Computed values

1. ZrVGa (P4/nmm): HSE06 computed VBM–CBM gap 0.00 eV